1. Na2NbSbO6 (R-3): HSE06 calculated bandgap energy 4.36 eV
2. Sm4Cd2PdPtO12 (No. 14): r2SCAN average volume per atom 12.9 Å3/atom
3. ScTiTaOs4Al (P4/mmm), (102) surface: PBEsol surface energy σ 3.16 J/m^2
4. Li3Sr8Cu2Si4I2Cl3 (R-3m), (0001) surface: r²SCAN+rVV10 (remark: may be polar) surface energy σ 0.53 J/m^2
5. Co2Cr3O12 (No. 198): r2SCAN calculated bandgap energy 1.26 eV
6. SrGeOSe2 (P212121): r²SCAN+rVV10 average volume per atom 24.1 Å3/atom
7. LiAlMo2N4 (No. 58): r2SCAN formation energy from the elements -1.04 eV atom⁻¹
8. Y3Ge4 (No. 63): r2SCAN average volume per atom 22.2 Å3/atom